DFT results

alpha-dibismuth triselenide, Pt interstitial / DD-RSH-CAM / nearest-neighbour Pt–Se distance, charge state +4: 2.55 Å / nearest-neighbour Pt–Se distance, charge state +3: 2.54 Å / nearest-neighbour Pt–Se distance, charge state +2: 2.53 Å / nearest-neighbour Pt–Se distance, charge state 0: 2.38 Å